Task: estimate the rev-vdW-DF2 result for AlBr adsorbate on Al3Ta(110), Al-terminated (remark: the surface itself rearranges; some starts fell apart, so it may be short-lived).
Answer: shortest Al-Al bond length at the adsorbate/surface interface 2.49 Å, shortest interfacial Al–Ta bond, adsorbate Al to surface Ta 2.63 Å and Al–Br bond distance in the adsorbate 2.37 Å

Q: What does vdW-DF2 give for Hf(NMe2)4 adsorbed on Ru(0001), with a quarter layer of O in hcp hollows (2×2) (coverage 0.99 per nm², intact)?
A: The closest bonding distance of adsorbate Hf to surface O is 2.19 Å.

Q: What does r²SCAN+rVV10 give for the reaction Si-H + HBr → Si-Br + H2 of one molecule with one Si-H bond in amorphous Si44N62H26 (a model of SiN:H at 20 at.% H concentration) (at one 1.48 Å bond picked for a low transition state, with the attacked Si bonded to H at 1.48, N at 1.74, N at 1.75 and N at 1.78 Å, and the leaving H to 1 Si, before the molecule comes) (remark: the glass is a bond-switching model)?
A: The atoms-in-molecules (AIM) charge on the Si undergoing attack is 2.97 e and the QTAIM charge of the leaving H atom is -0.66 e.

Task: estimate the PBEsol at r²SCAN's lattice result for V_O–H_i in rhombohedral LaAlO3 (space group R-3c, no. 167) (charge +1, C2 symmetry, local vibrational mode: the 3rd highest of 3) (remark: the H fills the vacancy).
Answer: harmonic vibrational frequency (80-site supercell, single k-point) 889 cm^-1

Q: What does transition-state theory on rev-vdW-DF2//r²SCAN+rVV10 (no better than guessing on published processes) give for the initial uptake of bis(ethylcyclopentadienyl)ruthenium after the inhibitor (dimethylamino)trimethylsilane (100 Pa; a full layer wherever it stays) on Cu2O(100) with 5.6 bridging OH per nm² (a model of copper's native oxide) versus methylated amorphous SiO2 (a model of SiOCH), with 2.8 Si-CH3 and 1.4 OH per nm² (precursor at 10 Pa) (remark: this method missed its lab check on sticking probabilities; first steps on ideal surfaces, not a film's selectivity; one patch of a glass that a learned potential made; the slab may have a lower form; this approach missed its lab check on selectivity; uptake on oxidised Cu is rough)?
A: The decades of uptake selectivity, oxidised Cu over SiOCH, at 150 °C is -7.9, the decades of uptake selectivity, oxidised Cu over SiOCH, at 250 °C is -6.6 and the decades of uptake selectivity, oxidised Cu over SiOCH, at 350 °C is -5.6.

Q: What does rev-vdW-DF2//r²SCAN+rVV10 give for the reaction [C4H9S]* + Ru(tmm)(CO)3 → [C4H9S]Ru(tmm)(CO)2* + CO (Ru(tmm)(CO)3 = tricarbonyl(trimethylenemethane)ruthenium) at a full inhibitor layer of butanethiol (bound by BuSH + OH* → C4H9S* + H2O; 5.2 per nm²), less one molecule per cell, on amorphous InGaZnO4 film surface with an areal OH density of 6.9/nm² (1.16 nm² cell) (remark: not checked against measurements; one patch of a glass that a learned potential made; the separated products may be too high; the slab has a lower form)?
A: The ΔE_rxn (separated reactants → separated products) is 1.34 eV.

Q: What does PBE0-D3(BJ)//ωB97X-D3(BJ) give for the dissociation of gaseous AlF(NH2) into AlF and NH2 (remark: not checked against measurements)?
A: The bond cleavage energy at 0 K is 2.39 eV.

Q: What does transition-state theory on optB88-vdW//r²SCAN+rVV10 give for the reaction [CH2O]* + HfCp(NMe2)3 → NMe2* + [CH2O]Hf(C5H5)(NMe2)2* (HfCp(NMe2)3 = (cyclopentadienyl)tris(dimethylamido)hafnium) at a full inhibitor layer of trimethoxy(propyl)silane (bound by Si(nPr)(OMe)3 → SiC5H13O2* + CH2O* + ½ H2; 2.0 per nm²) on bare (110) face of tungsten (1.48 nm² cell, gas at 10 Pa) (remark: not checked against measurements; from a constrained structure, not a true saddle; the final products' energy is unknown; with estimated vibrations)?
A: The log10 of the net rate per site in s⁻¹ at 150 °C, ignoring competing reactions is -29.3, the log10 of the net rate per site in s⁻¹ at 250 °C, ignoring competing reactions is -25.1 and the log10 of the net rate per site in s⁻¹ at 350 °C, ignoring competing reactions is -22.1.

Task: estimate the rev-vdW-DF2//r²SCAN+rVV10 result for the reaction C2H3O2* + H2O → AcOH + OH* at a full inhibitor layer of acetic acid (bound by AcOH + OH* → C2H3O2* + H2O; 4.5 per nm²) on hydroxylated m-ZrO2(-111), bridging OH coverage 4.5 nm⁻² (1.33 nm² cell) (remark: r2SCAN+rVV10 missed its lab check on layers' densities and losses; a higher saddle may lie on the way; the saddle may be that of another motion).
Answer: reaction barrier from the adsorbed state 1.36 eV and energy of the transition state with respect to the separated reactants 0.27 eV

Task: estimate the PBEsol on HSE06 geometries result for Li_Ga in hexagonal GaN (charge -1, spin 1/2, about C3v symmetry, nucleus: Ga with 4 N at 1.93 to 1.96 Å, 1.94 Å from the atom with the most spin, mean of 3 alike) (remark: the isotropic part lacks core polarization).
Answer: gallium-69 contact hyperfine constant -67.4 MHz and b(⁶⁹Ga) (axial hf term, A∥ = a + 2b) -1.08 MHz

Q: What does r2SCAN give for a Ga atom (bonded to 4 O; 3.17 Å from the defect) at interstitial H (charge -1; as a hydroxyl; nearest metals Ga at 2.3 Å, Zn at 2.3 Å, In at 2.6 Å, Ga at 2.8 Å and Ga at 3.0 Å) in amorphous indium gallium zinc oxide with an atomic ratio of In:Ga:Zn = 1:2:1 (remark: such values missed their lab check; a learned potential made the glass; it may ionize in a larger cell; metals trap two of the electrons, and in HSE06 such forms are almost never as stable as charge +1)?
A: The ⁷¹Ga quadrupolar coupling constant C_Q is 14.5 MHz and the quadrupolar asymmetry parameter η_Q is 0.40.

Q: What does CCSD(T)//ωB97X-D3(BJ) give for the gas-phase dissociation AlMeBr → AlBr + CH3 (remark: not checked against measurements)?
A: The bond cleavage energy at 0 K is 1.43 eV.

Q: What does a collision-limit estimate on ωB97M-V//PBE0-D3(BJ) with Lindemann falloff give for the gas-phase reaction Al(CH3)3 → Al(CH3)2 + CH3 (remark: not checked against measurements)?
A: The log10 of the upper limit to the rate constant in s⁻¹ at 300 °C in 100 Pa of N2 is -14.8.

Q: What does transition-state theory on HSE06-D3(BJ)//r²SCAN+rVV10 (no better than guessing on published processes) give for the initial uptake of methylsilane with no inhibitor on bare Ge(100)-p(2x2) slab with buckled dimers compared with an amorphous SiO2 slab terminated by 4.1 OH per nm² (precursor at 10 Pa) (remark: r2SCAN+rVV10 missed its lab check on sticking probabilities; first steps on ideal surfaces, not a film's selectivity; one patch of a glass that a learned potential made; the limits are for a further step that takes 1 s or no time; the slab has a lower form; this approach missed its lab check on selectivity)?
A: The lower limit of log₁₀[r_uptake(bare Ge)/r_uptake(SiO2)] at 500 °C is 5.4, the lower limit of log₁₀[r_uptake(bare Ge)/r_uptake(SiO2)] at 600 °C is 3.5, the upper bound on log₁₀[r_uptake(bare Ge)/r_uptake(SiO2)] at T = 500 °C is 6.7 and the upper bound on log₁₀[r_uptake(bare Ge)/r_uptake(SiO2)] at T = 600 °C is 6.0.

Task: estimate the PBE0-D3(BJ)//ωB97X-D3(BJ) result for the gas-phase ion-pair formation e⁻ + AlCl2(NEtMe) → AlCl2⁻ + NEtMe⁺ (rearranged) + e⁻ (remark: not checked against measurements).
Answer: thermochemical onset at 0 K 6.80 eV

Task: estimate the RPBE//rev-vdW-DF2 result for Mo(321) with adsorbed Al(CH3)F2 (remark: the same calculation in rev-vdW-DF2 missed its lab check on binding energies).
Answer: ΔG_ads (harmonic approximation, 200 °C, 10 Pa) -0.25 eV, ΔG_ads (harmonic approximation, 300 °C, 10 Pa) 0.01 eV and ΔG_ads (harmonic approximation, 400 °C, 10 Pa) 0.28 eV

Task: estimate the CCSD(T)//PBE0-D3(BJ) result for the gas-phase reaction AgCl(NCMe) → AgCl + MeCN (NCMe: acetonitrile) (remark: not checked against measurements).
Answer: DH_298 (bond dissociation enthalpy) 118.4 kJ mol⁻¹

Q: What does ωB97M-V without VV10//ωB97X-D3(BJ) give for gaseous AsH(OMe) (name: hydrido(methoxo)arsenic)?
A: The magnitude of the dipole moment is 1.30 D.

Task: estimate the RPBE ΔSCF on r²SCAN+rVV10 geometries result for an N atom (bonded to 2 C and Hf) of intact adsorbed Hf(NMe2)4 on clean TiN(100) (coverage 0.86 per nm²) (remark: not checked against measurements; the hole is probably overscreened in this small cell; a charge-transfer final state, so the main line may lie higher).
Answer: N 1s XPS chemical shift vs. N bonded to 2 C and Hf in tetrakis(dimethylamido)hafnium vapor with the work function of the adsorbate-free surface added -1.43 eV

Q: What does r²SCAN+rVV10 give for layered hexagonal AlN (constrained planar) with 16.7% of the cations replaced by Sc in complete columns along the c axis (stress-free, Al40Sc8N48 cell)?
A: The effective number of nearest neighbors of Al is 4.5, the mean bond length at Al sites is 1.956 Å, the effective number of nearest neighbors of Sc is 5.0, the mean bond length at Sc sites is 2.095 Å, the effective number of nearest neighbors of N is 4.5 and the mean bond length at N sites is 1.975 Å.

Task: estimate the transition-state theory on r²SCAN+rVV10 result for MoCl5 adsorbed on a full inhibitor layer of butanal (bound by butanal → C4H7O* + H*; 3.8 per nm²), less one molecule per cell, on bare C54-TiSi2(001) (1.57 nm² cell) (remark: not checked against measurements; a better pose may have been missed; the slab has a lower form; with estimated vibrations).
Answer: Arrhenius E_a for molecular desorption at 400 °C 2.01 eV, log10 of the desorption prefactor of the molecularly adsorbed species in s⁻¹ at 400 °C 19.4, base-10 logarithm of the rate constant for desorption of the intact molecule in s⁻¹ at 250 °C 0.0, base-10 logarithm of the rate constant for desorption of the intact molecule in s⁻¹ at 400 °C 4.3 and base-10 logarithm of the rate constant for desorption of the intact molecule in s⁻¹ at 550 °C 7.0

Task: estimate the r2SCAN result for Y,Ge-codoped polar orthorhombic (Pca2_1) Hf0.5Zr0.5O2 with Y on 12.5% and Ge on 6.25% of the cation sites and compensating vacancies on 3.12% of the O sites (stress-free, one quasi-random Hf13Zr13Y4Ge2O62 cell, single domain, axis 1 the long one and 3 along the polarization as counted from fluorite) (remark: not checked against measurements; functionals disagree widely).
Answer: d33 -2.0 pm/V and effective piezoelectric coefficient d33,f of a clamped film along c -3.02 pm/V

Q: What does LAK on r²SCAN geometries give for an O atom (bonded to 1 Ga and 3 Zn; 3.17 Å from the defect) at an O vacancy holding one H (charge -1; as H on metal; the missing O was bonded to 4 Zn; nearest metals Zn at 1.9 Å, Zn at 2.1 Å, Zn at 2.1 Å, Zn at 2.8 Å and Zn at 3.0 Å) in amorphous indium gallium zinc oxide with an atomic ratio of In:Ga:Zn = 1:1:4 (remark: such values missed their lab check; a learned potential made the glass; it may ionize in a larger cell; metals trap two of the electrons, and in HSE06 such forms are almost never as stable as charge +1)?
A: The ¹⁷O C_Q is 2.87 MHz.

Task: estimate the r²SCAN + transition-state theory with r²SCAN vibrations result for Re-Al divacancy in Re2Al (space group I4/mmm) (remark: this method missed its lab check on diffusion in compounds; a lower path may exist; uses lower magnetic states in which it wasn't relaxed).
Answer: base-10 logarithm of the c-axis defect diffusivity in cm²/s at 300 °C -41.1

Task: estimate the HSE06 ΔSCF on r²SCAN+rVV10 geometries result for a surface O atom (bonded to H and Si, and to Hf of the adsorbate; 0.1 Å below the adsorbate-free surface's top heavy atom) beside the adsorbed product of the step O-Hf(NEtMe)3* + H → O-Hf(NEtMe)2* + HNEtMe (earlier: Hf(NEtMe)4 binds at O-H and loses NEtMe as HNEtMe) on OH-terminated α-cristobalite SiO2(101) bearing 4.9 single Si–OH groups per square nanometer (coverage 0.61 per nm²) (remark: its lab check passed, but had no case like this; the product may have lower forms; less sure, as electrons probably drifted into a level that the hole pulls down).
Answer: E_B(O 1s) (adsorbate-free surface E_vac = 0, calibrated to one experimental line) 539.07 eV and XPS chemical shift of O 1s from the substrate component 1.12 eV

Q: What does r2SCAN give for slip along [010] on the (001) plane of CoSi (space group P2_13, no. 198) (between atomic planes 1.28 Å apart) (remark: not checked against measurements; a lower, probably false magnetic state was set aside)?
A: The unstable stacking fault energy γ_usf with relaxation only normal to the slip plane is 1862 mJ/m² and the normalised shear displacement at the peak of the γ-line, out-of-plane relaxation only is 0.29.

Q: What does r²SCAN-D4/SMD//B3LYP-D4 give for the aqueous cleavage of the Si-N bond of SiH2(NH2)-NHSiH3 (a cluster model of hydrogen-rich nitride or polysilazane) by water (helped by H3PO4) (3 further explicit waters, etchant at 1 mol/L, associative path) (remark: this method missed its lab check; in ωB97M-V/SMD it lies below a neighboring minimum, so is no barrier from that side)?
A: The Gibbs free energy of the fourth transition state (H transfer) relative to the separated reactants at 25 °C is -38.2 kJ mol⁻¹.

Task: estimate the r2SCAN result for an In atom (bonded to 5 O and 1 H; to 5 O without the defect; 1.88 Å from the defect) at interstitial H (charge -1; as H on metal; nearest metals Zn at 1.7 Å, In at 1.9 Å, Zn at 2.3 Å, In at 2.7 Å and In at 3.3 Å) in amorphous indium gallium zinc oxide with an atomic ratio of In:Ga:Zn = 3:1:1 (remark: not checked against measurements; a learned potential made the glass; usually not the lowest form at this charge; includes a lasting rearrangement of the glass; without the cell's charged background, about 0.2 eV higher per unit of positive charge; with the core hole its sign may differ).
Answer: initial-state In 1s core-level binding energy shift relative to the In average in the defect-free film -0.40 eV and ΔE_B(In 1s, initial state) with respect to the same site in the defect-free cell -0.36 eV

Q: What does r2SCAN give for GaAs (F-43m) with Si on 1.56% of the Ga sites (3.4×10²⁰ cm⁻³) (periodic array of neutral dopants, at the undoped r2SCAN lattice, no spin-orbit coupling) (remark: the same calculation in HSE06 missed its lab check)?
A: The ΔE_BM (pristine host, rigid-band model, equal electron density) is 0.667 eV, the electron optical mass (pristine host, rigid-band model, same carrier concentration) is 0.176 m₀ and the bare plasma energy for the same number of electrons in the rigid bands of the undoped host is 1.64 eV.

Q: What does harmonic transition-state theory on rev-vdW-DF2 give for cleavage of fluorine from surface-bound SiFN(CH3)2, with SiN(CH3)2 and F both staying adsorbed, on TaSi2(10-12) terminated by silicon (remark: this method missed its lab check on barriers)?
A: The log₁₀ of the forward rate constant k_f (s⁻¹) at 200 °C is 4.0, the log₁₀ of the forward rate constant k_f (s⁻¹) at 300 °C is 5.7, the log₁₀ of the forward rate constant k_f (s⁻¹) at 400 °C is 7.0 and the log10 of the reverse rate constant in s⁻¹ at 300 °C, per site at unit coverages is 6.1.

Task: estimate the r²SCAN+rVV10 result for the reaction Ta(NMe2)5 → C10H29N5Ta* + H* (by C-H scission; Ta(NMe2)5 = pentakis(dimethylamido)tantalum) at a full inhibitor layer of acetic acid (bound by AcOH → C2H3O2* + ½ H2; 6.7 per nm²), less one molecule per cell, on bare (111) face of copper (1.48 nm² cell) (remark: not checked against measurements; the inhibitors move aside, over an unknown barrier).
Answer: energy of the transition state with respect to the separated reactants 0.95 eV, reaction barrier from the adsorbed state 1.81 eV, transition-state energy difference between the inhibited and uninhibited surfaces (inhibited − uninhibited, each at its best site) 1.60 eV and reaction energy before product desorption, relative to the separated reactants -0.46 eV

Q: What does CCSD(T)//ωB97X-D3(BJ) give for the gas-phase dissociative ionization e⁻ + Si(OH)2(OEt) → Si(OH)(OEt)⁺ + OH + 2 e⁻ (remark: not checked against measurements)?
A: The thermochemical onset at 0 K is 12.10 eV.